Computed values

- alpha-quartz GeO<sub>2</sub>, uniaxially strained by +1.5% along [1-100], zero transverse strain: DFT-HSE06 (remark: doubtful) hole effective mass (harmonic mean over directions) 3.693 m_e
- tetragonal Cd<sub>2</sub>GeSiN<sub>4</sub> in I-42m, tetragonal, using the Zn<sub>2</sub>GeSiN<sub>4</sub> cell parameters: DFT-r2SCAN (remark: doubtful) hole effective mass (harmonic mean over directions) 0.540 m_e
- chalcopyrite AlAgS<sub>2</sub>, under +3% shear between [110] and [001]: vdW-DF2 hole effective mass (harmonic mean over directions) 1.401 m_e, ΔE vs. the undeformed cell 1.620 meV atom⁻¹, shear component of the stress tensor 0.755 GPa
- monoclinic TaBiBa<sub>2</sub>O<sub>6</sub>, -3% [010] uniaxial strain: DFT-HSE06 (remark: doubtful) hole effective mass (harmonic mean over directions) 0.402 m_e